DFT results

In2Hf2O5Se2 (#139), 4 GPa; DFT (r2SCAN); lattice constant a 3.808 Å; c 25.18 Å; crystallographic density D_x 7.501 g/cc; mean nearest-neighbour distance 2.225 Å; mean In-site bond distance (CN = 4) 2.447 Å
Fe2Si (#164); DFT-PBE; lattice constant a 3.926 Å; c 4.834 Å; crystallographic density D_x 7.193 g/cc; mean nearest-neighbour distance 2.384 Å [lab value: a = 4.05, c = 5.09 Å (hexagonal); Fe2Si (phase not stated): density 7 g/cm³]
Ga2PN (#115); DFT-PBE; lattice constant a 3.568 Å; c 5.019 Å; crystallographic density D_x 4.794 g/cc; mean nearest-neighbour distance 2.128 Å
Ti6TaVC4 (#8); DFT-PBE; lattice constant a 10.49 Å; unit-cell parameter b 6.045 Å; c 6.059 Å; crystallographic density D_x 5.985 g/cc; mean nearest-neighbour distance 2.079 Å; lattice parameter β (conventional cell) 125.0 °
18R-ZnS (R3m); DFT-PBEsol; lattice constant a 3.785 Å; c 55.72 Å; crystallographic density D_x 4.214 g/cc; mean nearest-neighbour distance 2.318 Å; minimum distance from Zn to any other atom 2.317 Å [lab value: a = 3.82, c = 46.8 Å (15R, hexagonal axes); ZnS (wurtzite 2H, P63mc): density 4.084 g/cm³ (X-ray density)]
LaYAl2O6 (P4/mmm), at 3 GPa; DFT (r2SCAN); lattice constant a 3.717 Å; c 7.433 Å; crystallographic density D_x 6.109 g/cc; mean nearest-neighbour distance 2.001 Å; shortest Y–neighbor distance in the first coordination shell 2.590 Å; longest Y–X distance (X = first-shell neighbor) 2.628 Å
Hf2ZrTiO8 (#21); DFT-PBE; lattice constant a 5.597 Å; unit-cell parameter b 10.44 Å; c 5.605 Å; crystallographic density D_x 6.328 g/cc; mean nearest-neighbour distance 2.018 Å
Co2In3Si (#227); DFT-PBE; lattice constant a 11.59 Å